Simulation summary

Formula & Space group & Method & Remark & Enthalpy of formation [eV atom⁻¹] \\
\hline
SiSn & Fm-3m & SevenNet-0 (machine-learned potential) & - & 0.32 \\
intermetallic CoPt2Cu2 & R3m, #160 & WC & doubtful: it includes the strain energy of another functional's geometry & -0.02 \\
lead zirconium oxide (PbZrO3) & P4mm, #99 & GGA-PBEsol & - & -2.52 \\
gold sodium telluride (AuNaTe4) & P2/c, #13 & GGA-PBEsol & doubtful: it includes the strain energy of another functional's geometry & -0.21 \\